First-principles data

Compound, Functional, Result
Pd in place of one Ta atom 0.6 Å below the N-terminated ε-TaN(10-11) surface, rev-vdW-DF2, Pd z-coordinate relative to the top atoms of the clean slab (positive towards vacuum) -0.54 Å; displacement Δr of Pd from its nominal lattice site 0.57 Å; r(Pd–nearest N) 2.08 Å; r(Pd–nearest Ta) 2.59 Å; net charge on palladium (Bader partitioning) -0.01 e; maximal displacement magnitude among host atoms 0.19 Å
one palladium atom incorporated on the tantalum sublattice of TaSi2 at 3.3 Å below the silicon-terminated (10-12) face, rev-vdW-DF2, Pd z-coordinate relative to the top atoms of the clean slab (positive towards vacuum) -3.48 Å; displacement Δr of Pd from its nominal lattice site 0.19 Å; r(Pd–nearest Si) 2.50 Å; net charge on palladium (Bader partitioning) -0.63 e; maximal displacement magnitude among host atoms 0.26 Å